Simulation summary

At the DFT (PBEsol) level, AsBiLa₃Sb in C2/c (at 1.5 GPa) shows a lowest zone-centre optic mode frequency (negative when imaginary) of 62.70 1/cm.